B2GP-PLYP-D3(BJ)//ωB97X-D3(BJ) gives the gas-phase dissociative electron attachment e⁻ + Hf(NMe2)2(NEtMe) → Hf(NMe2)2⁻ + NEtMe (remark: not checked against measurements) a thermochemical threshold energy at 0 K of 3.83 eV.
ωB97M-V without VV10//ωB97X-D3(BJ) predicts that gaseous GeMe4 (name: tetramethylgermane) has a dipole moment of 0.00 D.